formula; symmetry; case; method; result
Li5NBr2; Immm; +1.12% shear strain between [010] and [100]; HSE06; computed band gap E_g 3.4 eV
GaAl3B2As6; P3m1; -; r²SCAN+D3(BJ); atomic volume 20 Å^3/atom